DFT results

Compound	System	Theory	Remark	Result
Rh(100) carrying a 1,3-cyclohexadiene adlayer	1.82 nm² cell, chd: 1,3-cyclohexadiene	optB88-vdW//rev-vdW-DF2	not checked against measurements; at best metastable in rev-vdW-DF2	mean adsorption energy per adsorbate (negative if bound) (1.1 per nm²) -2.58 eV
adlayer of NO on the Al-terminated (110) surface of D0₂₃-type ZrAl3	1.47 nm² cell	RPBE//rev-vdW-DF2	not checked against measurements; at best metastable in rev-vdW-DF2	mean adsorption energy per adsorbate (negative if bound) (0.7 per nm²) -2.23 eV; mean adsorption energy per adsorbate (negative if bound) (2.7 per nm²) -2.08 eV